Simulation summary

PBEsol + dilute-defect thermodynamics with r2SCAN vibrations predicts that a W antisite on the Si site (W_Si) in WSi2 (tungsten disilicide) [I4/mmm] (remark: not checked against measurements; may not be converged with the cell's size) has a log10 c_eq (per lattice site) at 400 °C, stoichiometric composition of -32.2, a log10 of the equilibrium defect concentration per lattice site at 400 °C with 0.2 at.% excess Si of -50.4 and a log10 of the equilibrium defect concentration per lattice site at 400 °C with 0.2 at.% excess W of -2.7.